{"formula": "monoclinic HfO2", "sg": "No. 14", "case": "(Lu(Hf)–W(Hf)) defect complex, charge 0, spin 1/2, about C1 symmetry, nucleus: Lu with 7 O at 2.14 to 2.33 Å, part of the defect, 3.3 Å from the atom with the most spin", "xc": "DFT-HSE06", "net spin within the atom's Voronoi cell [electrons]": 0.001, "s contribution to the site's PAW-sphere spin magnetisation [electrons]": 0.001}